| Crystal | System | Method | Remark | Result |
|---|---|---|---|---|
| Cu3Au-type ZrIr3 | grain-boundary-free, perfectly rough surfaces (p = 0), orientationally averaged | r²SCAN + a Boltzmann size-effect model | not checked against measurements; its bulk resistivity comes from a calculation that missed its lab check | line resistivity at 295 K (5 nm CD, aspect ratio 1) 26.2 uOhm cm; line resistivity at 295 K (10 nm CD, aspect ratio 1) 17.8 uOhm cm; line resistivity at 295 K (20 nm CD, aspect ratio 1) 13.4 uOhm cm; line resistivity at 295 K (50 nm CD, aspect ratio 1) 10.8 uOhm cm |
| gas-phase dissociative ionization e⁻ + Sb(vinyl)Cl2 → SbCl2⁺ + C2H3 + 2 e⁻ | - | CCSD(T)//ωB97X-D3(BJ) | not checked against measurements | thermochemical threshold Eth(0 K) 11.11 eV |